Computed values

AuBiAs in P2₁3, cubic
functional: PET-MAD-S 1.6 (machine-learned potential)
remark: without LO-TO splitting
top optical phonon: 175 cm⁻¹

TiPt2CuAl2 in P2/m, neutral Al vacancy (next to 2 Al, 2 Cu, 4 Pt and 2 Ti), 36-atom cell, from the pure elements
functional: SOGGA
remark: doubtful: it includes the strain energy of another functional's geometry
defect formation energy: 2.42 eV

MgTiZn₆ in P4/mmm, tetragonal, Ca dopant on a Mg site, substituted fraction x = 1/4
functional: r2SCAN meta-GGA
lattice constant a: 3.961 Å
lattice constant c: 7.925 Å
mean distance from the doped site to its 12 nearest neighbours: 2.903 Å
change in volume per atom: 2.749 %

Sr₃MgIn₂ in P4/mmm, tetragonal
functional: PET-OMat-S (machine-learned potential)
remark: doubtful: it relaxed to a cell whose proportions differ from the given one's by over 8%
volume: 34.8 Å³ per atom

indium disilicate in C2/m, monoclinic, Li dopant on an In site, substituted fraction x = 1/6
functional: vdW-DF2
remark: doubtful: it includes the strain energy of another functional's geometry
substitution energy: 2.39 eV

germanium selenide(100) surface in Imm2, orthorhombic, 11.3 Å thin film
functional: DFT-LDA
remark: doubtful: it includes the strain energy of another functional's geometry
surface energy: 0.47 J/m²

RhPoAt in C2/m, monoclinic, 2D sheet, layer count 1
functional: rVV10
cleavage energy: 0.46 J/m²

ordered Zr₀.₅Ti₀.₅Si₂(110) surface in Pmma, orthorhombic, 7.6 Å thin film
functional: HSE06 hybrid DFT
remark: doubtful: it includes the strain energy of another functional's geometry
surface energy: 1.74 J/m²

IrNi₅ in C2/m, monoclinic
functional: DFT (PBEsol)
volume: 11.1 Å³ per atom

RuPdGa₂(110) surface in P4/mmm, tetragonal, 4.3 Å thin film
functional: HSEsol
remark: doubtful: it includes the strain energy of another functional's geometry
surface energy: 1.91 J/m²

MnAu₂Ag₆(001) surface in C2/m, monoclinic, 12.1 Å thin film
functional: r2SCAN meta-GGA
work function: 4.25 eV

Ti₂Pt₂InBi in I4̄2d, tetragonal
functional: MACE-MPA-0+D3(BJ) (machine-learned potential)
bulk modulus: 131 GPa